Calculated properties

monoclinic Be3Fe4Si3O12Se (space group P2, #3)
functional: r2SCAN+U
nearest-neighbour bond length d(Be–O): 1.62 angstrom
nearest-neighbour bond length d(Si–O): 1.63 angstrom
nearest-neighbour bond length d(Fe–O): 2.01 angstrom
nearest-neighbour bond length d(Fe–Se): 2.50 angstrom

monoclinic NiVTe4 (space group C2/m, #12)
functional: hybrid DFT (HSE06)
theoretical E_gap: 0.00 eV

monoclinic Ba2DyPaS6 (space group P2_1/c, #14)
functional: r2SCAN+rVV10
remark: 4f levels left out
energy above the ground-state hull: 0.0 meV/atom
crystallographic density Dx: 5.20 g/cm³

orthorhombic Pd6Cu5In (space group Cmmm, #65)
functional: DFT (r2SCAN)
modulus of elasticity in shear: 52.3 GPa
Young's modulus of elasticity: 142 GPa
Poisson's ratio: 0.36
crystallographic density Dx: 10.7 g/cm³
inverse volume compressibility: 167 GPa
universal anisotropy index A^U: 3.5

triclinic C4H8CuO6 (space group P-1, #2)
functional: hybrid DFT (HSE06)
maximum absolute site-projected moment within Cu spheres: 0.75 μ_B

orthorhombic CaZn2Al5 (space group Immm, #71)
functional: DFT (r2SCAN)
ε2 at 0.5 eV excluding the intraband (Drude) term: 71
ε2 at 0.75 eV excluding the intraband (Drude) term: 81
ε2 at 1 eV excluding the intraband (Drude) term: 51
ε2 at 1.25 eV excluding the intraband (Drude) term: 49
ε2 at 1.5 eV excluding the intraband (Drude) term: 40
ε2 at 2 eV excluding the intraband (Drude) term: 45

LiCa2PuO6 (space group P21/c)
functional: r2SCAN+U
nearest-neighbour bond length d(Pu–O): 1.98 angstrom
nearest-neighbour bond length d(Li–O): 2.14 angstrom
nearest-neighbour bond length d(Ca–O): 2.33 angstrom

monoclinic K2PuBr2Cl4 (space group C2/m, #12)
functional: r2SCAN+rVV10
plutonium site moment: 3.87 μ_B
bromine site moment: -0.03 μ_B

orthorhombic Ni2PuO6 (space group Pnnm, #58)
functional: r2SCAN+U
⟨V_Bader⟩(Ni): 8.2 Å³
⟨V_Bader⟩(Pu): 13.0 Å³
⟨V_Bader⟩(O): 12.0 Å³

monoclinic Mg17CoAl11 (space group Cm, #8)
functional: DFT (r2SCAN)
Co 3d PDOS per atom integrated over occupied states: 8.2
normalized first moment of the occupied Co 3d projected density of states about EF: -1.48 eV
Al 3p PDOS per atom integrated over occupied states: 3.1
normalized first moment of the occupied Al 3p projected density of states about EF: -3.17 eV

tetragonal MgCdSn2P4 (space group I-4, #82)
functional: r2SCAN+rVV10
Cd 4d PDOS per atom integrated over occupied states: 10
Cd 4d-band center vs. VBM (occupied states): -8.09 eV
Sn 5s PDOS per atom integrated over occupied states: 1.2
Sn 5s-band center vs. VBM (occupied states): -8.16 eV
Sn 5p PDOS per atom integrated over occupied states: 2.2
P 3p PDOS per atom integrated over occupied states: 4.2

trigonal Pd7Pt2 (space group P-31m, #162)
functional: DFT (r2SCAN)
platinum site moment: 0.45 μ_B